Calculated properties

1. gas-phase ligand substitution of SnCl4 with SiH3N(CH3)2, giving Sn(N(CH3)2)Cl3 and releasing SiH3Cl: CCSD(T)//ωB97X-D3(BJ) (remark: not checked against measurements; its basis overbinds saddles with such heavy atoms, so the barrier is probably too low) ΔH‡ (298 K, singlet path, vs. separated reactants) 22.4 kJ mol⁻¹
2. Zn-Si codoped zincblende GaN with 12.5% and 12.5% of the cations replaced, respectively, fully relaxed Ga36Zn6Si6N48 supercell, one special quasi-random structure: DFT (PBEsol) (remark: not checked against measurements) ΔE vs. wurtzite (B4) -28.2 meV per formula unit
3. amorphous In-Ga-Zn oxide (In:Ga:Zn = 1:1:2), O atom (bonded to 1 In, 1 Ga and 1 Zn; 2.53 Å from the defect) at an O vacancy (charge 0; the missing O was bonded to 1 In, 1 Ga and 1 Zn; nearest metals Ga at 1.4 Å, In at 1.8 Å, Zn at 2.4 Å, Zn at 3.2 Å and Zn at 3.3 Å): LAK on r2SCAN geometries (remark: such values missed their lab check; a learned potential made the glass) electric quadrupole coupling constant C_Q of the O-17 nucleus 4.72 MHz
4. clean (110) surface of tungsten, MoCl5 adsorbed on a full inhibitor layer of 1,2,4-triazole (bound by triazole → C2H3N3*; 2.7 per nm²), less one molecule per cell,, cell footprint 1.48 nm²: transition-state theory on optB88-vdW//r2SCAN+rVV10 (remark: not checked against measurements; with estimated vibrations) kB T² d ln k_des/dT for molecular desorption at 400 °C 6.03 eV, log10 of the rate coefficient for molecular desorption in s⁻¹ at 250 °C -39.5, log10 of the rate coefficient for molecular desorption in s⁻¹ at 400 °C -26.5, log10 of the rate coefficient for molecular desorption in s⁻¹ at 550 °C -18.3
5. ruthenium (0001) bearing a complete H adlayer in the fcc positions, O atom (bonded to N) of intact adsorbed NO, adsorbed at a surface density of 0.99 × 10¹⁴ per cm²: PBEsol ΔSCF on r2SCAN+rVV10 geometries (remark: a bond of the surface opens) O 1s core-level binding energy relative to EF (calibrated against one experimental peak) 530.64 eV
6. amorphous 3:1:1 indium-gallium-zinc oxide, In atom (bonded to 6 O; to 5 O without the defect; 2.61 Å from the defect) at interstitial H (charge +1; as a hydroxyl; nearest metals In at 2.6 Å, In at 2.6 Å, In at 3.0 Å, Ga at 3.2 Å and In at 3.8 Å): r2SCAN meta-GGA (remark: not checked against measurements; a learned potential made the glass; without the cell's charged background, about 0.2 eV higher per unit of positive charge; with the core hole its sign may differ) In 1s XPS binding energy shift (initial-state approximation) referenced to the mean of all In sites in the defect-free film 0.12 eV, defect-induced initial-state shift in the In 1s binding energy of the same atom 0.21 eV
7. NH2/H-terminated AlN(10-10) (one NH2 on each surface Al, one H on each surface N), band of the N-H stretch of weakly hydrogen-bonded NH bonded to three Al (one mode per cell) at the reacting site before the step N-H* + Hf(NEtMe)4 → N-Hf(NEtMe)3* + HNEtMe, cell covering 0.9 square nanometres: rev-vdW-DF2 (remark: not checked against measurements) per-cell infrared absorption intensity for light polarized normal to the surface 18 km/mol
8. amorphous Al2O3 with 7.2 OH per nm², reaction O-H* + AlMe2(OiPr) → O-AlMe(OiPr)* + CH4 (AlMe2(OiPr) = isopropoxodimethylaluminium) at a full inhibitor layer of bis(dimethylamino)dimethylsilane (bound by SiMe2(NMe2)2 + H* → SiC4H12N* + C2H7N; 1.8 per nm²), less one molecule per cell,, 1.11 nm² cell: ωB97M-V//r2SCAN+rVV10 (remark: not checked against measurements; one patch of a glass that a learned potential made; the slab has a lower form) ETS relative to the separated reactants -1.83 eV, transition-state energy relative to the adsorbed state 0.74 eV, inhibitor-induced shift in transition-state energy (inhibited minus uninhibited surface, each at its best site) -0.10 eV, ΔEr for forming the adsorbed products from the non-interacting reactants -3.56 eV, ΔE, separated reactants → separated products -3.36 eV